Calculated properties

1. tetragonal SiS2 (space group I-42d): r2SCAN+rVV10 net magnetization 0.0 Bohr magnetons per atom
2. BaTiS3 (space group P63mc): r2SCAN+rVV10 volumetric mass density 4.07 g/cm^3, decomposition energy (negative if stable) 6 meV per atom, E_coh 5.25 eV atom⁻¹
3. cubic Sn7S8 (space group Fm-3m, No. 225): r2SCAN+rVV10 net magnetization 0.0 Bohr magnetons per atom
4. triclinic Ca3La2YO3(BO3)3 (space group P1, No. 1): HSE computed lowest direct bandgap 5.68 eV